Simulation summary

Rh9TaPu2 in P-3m1; DFT (LDA); volume 14.6 Å³/atom
Ag2Ga2SSe3 in P1; DFT (LDA) (remark: doubtful: it includes the strain energy of another functional's geometry); formation energy -0.31 eV/atom